A substitutional N impurity at the O site complexed with an Al vacancy in alpha-Al2O3 (defect charge -3, C1 point symmetry) was studied in HSE06 at r²SCAN's lattice, where its mean distance from N to 3 Al neighbours (for the defect's N) equals 1.851 Å.